First-principles data

Compound & Symmetry & System & Method & Mean distance to the nearest neighbour [Å] & Distance between the film's outermost nuclei [Å] & Shortest distance between two atoms [Å] \\
\hline
lanthanum silver aluminum germanide La$_3$AgAl$_3$Ge$_2$ & P$\bar{6}$2m & (10$\bar{1}$0) face, 6.3 Å slab & r²SCAN & 2.811 & 5.296 & 2.639 \\
Mo3GeSi5 & Imm2 & (010) surface, 4.8 Å film & r²SCAN & 2.549 & 3.129 & 2.518 \\